Crystal, Symmetry, Theory, Photon energy at which the direct absorption coefficient reaches 1 μm⁻¹ [eV], Calculated offset of the absorption onset above the band gap [eV], Photon energy at which the direct absorption coefficient reaches 10 μm⁻¹ [eV], Direct absorption coefficient at 589 nm [per μm], Maximum theoretical PV efficiency for a 0.5-micrometer-thick absorber (direct absorption only) [%]
CdLi2GeCl6, R3, r²SCAN shifted to the HSE06 gap, 4.35, 0.25, 4.37, 0.00, 0.0
VSn2TlF8, P-1, r²SCAN+U shifted to the HSE06 gap, 3.33, 0.14, 4.90, 0.00, 1.1
MoZnSr2O6, P21/c, r²SCAN shifted to the HSE06 gap, 3.87, 0.22, 3.98, 0.00, 0.1
C14H14N2, P-1, r²SCAN+rVV10 shifted to the HSE06 gap, 3.80, 0.08, 3.95, 0.00, 0.3
Li4P2O7, P-1, r²SCAN shifted to the HSE06 gap, 8.46, 0.77, 9.31, 0.00, 0.0
Ba3MnO5, I4/mcm, r²SCAN+U shifted to the HSE06 gap, 2.79, 0.03, 3.81, 0.00, 6.8
scheelite-type NaLaMo2O8, I-4, r²SCAN shifted to the HSE06 gap, 5.07, 0.08, 5.35, 0.00, 0.0
CaPbGeO5, C2/c, r²SCAN shifted to the HSE06 gap, 3.50, 0.55, 4.04, 0.00, 1.1
PdZnF4, C2/c, r²SCAN shifted to the HSE06 gap, 3.88, 0.03, 4.20, 0.00, 0.1
CaCuGe2O6, P21/c, r²SCAN shifted to the HSE06 gap, 4.18, 0.03, 5.86, 0.00, 0.0
Al3GaN4, Pmn21, r²SCAN shifted to the HSE06 gap, 5.03, 0.07, 5.81, 0.00, 0.0
MnZnO3, C2/m, r²SCAN+U shifted to the HSE06 gap, 3.54, 0.35, 3.70, 0.00, 1.0